Simulation summary

Calculations on MgCoO3(0001) surface in R-3, No. 148 (d_slab = 9.0 Å) with r2SCAN+rVV10 yield a largest atomic spin magnetic moment of 0.688 μB. With r2SCAN, we obtain for an iron-on-palladium substitution (FePd) (site 3 of 5) in TaPd14Cu in P4/mmm, No. 123 (on 1 of 28 sublattice sites) an a-axis length of 5.543 angstrom, a c-axis lattice parameter of 7.699 angstrom, a ⟨d⟩ from the doped site to its 12 NNs of 2.752 angstrom and a change in average atomic volume of -0.391 %. With r2SCAN, we obtain for CoPtCu2(100) surface in I4/mmm, No. 139 (d_slab = 5.5 Å) a work function of 4.70 eV. With HSE06, we obtain for the neutral carbon vacancy (VC) (site 1 of 2) in Hf4C3O in Cmmm, No. 65 (32-atom supercell) an electronic density of states near the Fermi level (within about 0.4 eV) of 0.224 states/eV per atom. With r2SCAN, we obtain for Nb substituting for Mo (site 3 of 3) in WMo6 in I4/mmm (8.33% Nb) an a-axis length of 3.163 angstrom, a c-axis lattice parameter of 22.16 angstrom, a ⟨d⟩ from the doped site to its 8 NNs of 2.756 angstrom and a change in average atomic volume of 0.996 %. Calculations on YPtPdIn(110) surface in F-43m, No. 216 (d_slab = 4.7 Å) with r2SCAN yield a surface energy σ of 1.02 J/m^2. With PBEsol+SOC, we obtain for Co substituting for Ge in Y2GeO5 in C2/c (1 in 4) a total magnetic moment per cell of 4.99 μB, a largest atomic spin magnetic moment of 2.989 μB and a largest single-atom μ_orb (magnitude) of 0.038 μB. Calculations on an atomically thin sheet of Mg2VBr6 in C2/m, No. 12 (1-layer-thick film) with r2SCAN+D3(BJ) yield an ionisation energy of 5.40 eV.